With evGW@r²SCAN, we obtain for ScB₆As₇ (R3) a calculated min. direct gap of 2.693 eV.
Calculations on TiSiO₄ (I4₁/a) (+3% strain applied along the [110] axis) with QSGW yield a calculated min. direct gap of 5.109 eV.
Calculations on C₁₀H₁₀Br₄ (P2₁/c) (external pressure of 6 GPa) with HISS yield a calculated min. direct gap of 3.989 eV.
With HSE06@PBE, we obtain for In4TeSe2S (P3m1) a calculated min. direct gap of 0.838 eV.
Calculations on TaAg₂LiSe₄ (I-4) (-4.5% strain along [100], no Poisson relaxation) with SCAN0 yield a calculated min. direct gap of 3.385 eV.
With HSE, we obtain for KClF₆ (R-3m) a calculated min. direct gap of 4.568 eV.
Calculations on AlAsO₄ (C222₁) with HSE yield a calculated min. direct gap of 6.197 eV and a hole effective mass (harmonic mean over directions) of 2.549 m0.
Calculations on LiScSe2 (P3m1) with r²SCAN yield a calculated min. direct gap of 2.387 eV.
With GGA-PBEsol, we obtain for PtSeBr (C2/m) a calculated min. direct gap of 1.324 eV.
With HSE06+D3(BJ), we obtain for RbH₂I (Pmmn) a calculated min. direct gap of 5.497 eV.
With mBJ, we obtain for InLaRb₂O₄ (P2/m) a calculated min. direct gap of 4.130 eV.
With HSE, we obtain for NaAuSe (Cmcm) a calculated min. direct gap of 2.929 eV.